Simulation summary

CdSiPAs (space group Cc), Tl substituting for Cd, 1 in 8 | DFT-HSE06 | computed widest gap near the Fermi level 1.104 eV | computed gap between filled and empty levels 0.000 eV
In2SeS, neutral V_In (next to 1 In, 2 S and 1 Se) in a sheet, 32 atoms per supercell | DFT-PBEsol (remark: doubtful: the moment doesn't fit the electron count, so bands are partly filled on this k-mesh) | computed widest gap near the Fermi level 1.537 eV | computed gap between filled and empty levels 0.000 eV
Sc3InN4 (space group #65), neutral V_N (site 1 of 4), 32 atoms per supercell | DFT-r2SCAN | computed widest gap near the Fermi level 0.749 eV | computed gap between filled and empty levels 0.000 eV
pyrochlore Ca2Nb2O7, Au_Nb, sublattice concentration 1/8 | DFT-HSE06 (remark: doubtful) | computed widest gap near the Fermi level 1.177 eV [expt.: undoped Ca2Nb2O7 (phase not stated): band gap 4.3 eV (powder)]